DFT results

| crystal | symmetry | system | functional | net moment [μB/atom] |
|---|---|---|---|---|
| tetragonal NbTbBa₂O₆ | I4/m, #87 | (1 0 0) slab, 11.9 Å film | DFT-r2SCAN | 0.60 |